formula; space group; theory; result
TaMn2; Fd-3m; DFT-r2SCAN; "N(E_F) with SOC 0.88 per eV per atom; atomisation energy per atom including spin-orbit effects 4.72 eV atom⁻¹"
Au4Sn2GeBi; I4/mmm; DFT-r2SCAN; N(E_F) with SOC 0.45 per eV per atom
Sc2Zr4Sn3N3; C2/c; DFT-r2SCAN; N(E_F) with SOC 0.41 per eV per atom
Ac2ZnFeO6; C2/m; r2SCAN+U; N(E_F) with SOC 0.12 per eV per atom
Ba3In8Sn3; Immm; DFT-r2SCAN; N(E_F) with SOC 0.36 per eV per atom
Ho3Ir3Ga8; Immm; DFT-r2SCAN; N(E_F) with SOC 0.43 per eV per atom
La6PdSb2; P-62m; r2SCAN+rVV10; N(E_F) with SOC 0.77 per eV per atom
RuIr6Ga; P4/mmm; DFT-r2SCAN; N(E_F) with SOC 0.58 per eV per atom
ordered PtTe1.5S0.5; C2/m; r2SCAN+rVV10; N(E_F) with SOC 0.25 per eV per atom
Zr4GaC2Sb; P-6m2; DFT-r2SCAN; N(E_F) with SOC 0.39 per eV per atom
Hf6Al6N; Fd-3m; DFT-r2SCAN; "N(E_F) with SOC 0.48 per eV per atom; atomisation energy per atom including spin-orbit effects 5.51 eV atom⁻¹"
Cu2HfGa; P6_3/mmc; DFT-r2SCAN; N(E_F) with SOC 0.38 per eV per atom
Rb2Tl2Cl5; Ima2; r2SCAN+rVV10; N(E_F) with SOC 0.11 per eV per atom
YPtAl3; Pnma; DFT-r2SCAN; "N(E_F) with SOC 0.36 per eV per atom; atomisation energy per atom including spin-orbit effects 4.88 eV atom⁻¹"
Pd2Pt5Al; Pbam; DFT-r2SCAN; N(E_F) with SOC 1.01 per eV per atom
Fe2NiIr; I4/mmm; DFT-r2SCAN; "N(E_F) with SOC 0.60 per eV per atom; atomisation energy per atom including spin-orbit effects 5.15 eV atom⁻¹"
Ta3W2Fe; P4/mmm; DFT-r2SCAN; "N(E_F) with SOC 0.51 per eV per atom; atomisation energy per atom including spin-orbit effects 7.12 eV atom⁻¹"
Zr4PdAu; P4/mmm; DFT-r2SCAN; N(E_F) with SOC 0.57 per eV per atom
Na2CuSnCl6; R3; DFT-r2SCAN; N(E_F) with SOC 0.21 per eV per atom
Ca8SnGe2; C2/m; DFT-r2SCAN; N(E_F) with SOC 0.46 per eV per atom
Rb3Tl2PaO6; P-3m1; DFT-r2SCAN; N(E_F) with SOC 0.10 per eV per atom
W3IrB3; Cmcm; DFT-r2SCAN; "N(E_F) with SOC 0.43 per eV per atom; atomisation energy per atom including spin-orbit effects 7.13 eV atom⁻¹"
BaCa2Au6; Immm; DFT-r2SCAN; N(E_F) with SOC 0.26 per eV per atom
La3PdSn2; Pnma; DFT-r2SCAN; N(E_F) with SOC 0.39 per eV per atom